Computed values

At the HSE06 hybrid DFT level, Cs₂CdS₂ (Ibam) shows a calculated band gap of 3.3 eV.
According to DFT (PBE), Heusler Co₂TiGa has a calculated band gap of 0.0 eV.